Simulation summary

An In atom (in C2H6In; bonded to 2 C, and to 2 Ge of the surface) of the adsorbed product of the step InMe3 → InMe2* + Me* on clean Ge(100)-p(2×2) with buckled dimers (coverage 0.78 × 10¹⁴ cm⁻²) was studied in r²SCAN ΔSCF on r²SCAN+rVV10 geometries (remark: its lab check passed, but had no case like this; its calibration, in a metal, may not carry over; the product may have lower forms), where its core-level In 3d5/2 binding energy (from the vacuum level of the adsorbate-free surface, calibrated to one measured line) equals 448.60 eV. Within PBEsol ΔSCF on r²SCAN+rVV10 geometries, a surface In atom (bonded to 3 P, and to S of the adsorbate; 0.2 Å below the adsorbate-free surface's top heavy atom) beside the adsorbed product of the step H2S → SH* + H* (H2S dissociates at a bond to H) on InP(110) (clean surface) (coverage 0.68 × 10¹⁴ cm⁻²) (remark: its lab check passed, but had no case like this; its calibration, in a metal, may not carry over; the product may have lower forms) is found to have a core-level In 3d5/2 binding energy (from the vacuum level of the adsorbate-free surface, calibrated to one measured line) of 449.01 eV.